Computed values

According to HSE06+D3, HfSeHI [Cm] has a length of lattice vector a of 3.634 angstrom, a c-axis length of 21.35 angstrom, a density ρ of 7.863 g/cc, a mean NN distance of 2.436 angstrom and a mean interatomic distance between selenium and its 6 nearest neighbouring atoms of 2.716 angstrom.

At the PBE0 level, YCrF₆ [R3̄] (-3% biaxial strain in the (0001) plane) (remark: without LO-TO splitting) shows a top zone-centre optical mode of 642 cm⁻¹.

According to r2SCAN, RuRh₃Pt₄ [P4/mmm] has a ΔE_f of 0.11 eV atom⁻¹.

At the r2SCAN level, BaScTe3 [C2/m] (remark: doubtful: it relaxed to a cell whose proportions differ from the given one's by over 8%) shows a mean clamped-ion dielectric constant of 8.208 and a static refractive index n(0) averaged over directions of 2.865.

According to rev-vdW-DF2, germane (GeH₄) [I4̄3m] (remark: doubtful: two programs disagree under rev-vdW-DF2) has a mean atomic volume of 14.9 Å3/atom.

At the r2SCAN level, VP4 [C2/c] (-2.4% biaxial strain in the (100) plane) shows a longest P–X distance (X = first-shell neighbor) of 2.392 angstrom and a strain component in the direction normal to (100) of 1.165 %.

According to MACE-MPA-0 (machine-learned potential), ScAg3As2O8 [C2/m] (+1% uniaxial strain along [010]) has a mean atomic volume of 14.2 Å3/atom.

According to HSE06+BSE, CsBrF2 [R-3m] has a binding energy E_b of the lowest-energy direct exciton of 3.081 eV and an E_opt (first bright exciton) of 3.585 eV.

According to PBEsol, FrLuO2 [P63/mmc] has a bulk modulus K of 92 GPa.

According to PET-OMat-S (machine-learned potential), ordered Ge₂.₅Si₀.₅N₄ [F4̄3m] has a bulk modulus K of 220 GPa.

At the HSE12s level, Fe₂Sb₂O₇ [C2/m] (on the lattice of Fe2As2O7) (remark: doubtful: it relaxed to a cell whose proportions differ from the given one's by over 8%) shows a net magnetization of 0.73 μB per atom.

At the r2SCAN level, LaMgGa₂Al [I4̄m2] shows a ρλ figure of merit for c-axis transport of 12.27 10⁻¹⁶ Ω m².